Calculated properties

We ran HISS on the Zr_Hf–Zr_Hf pair in monoclinic hafnia (net spin moment: 0 μB for charge 0, 1 μB for charge -1) (remark: such values missed their lab check) and found that its vertical photoionization energy (electron release from charge -1) is 1.34 eV.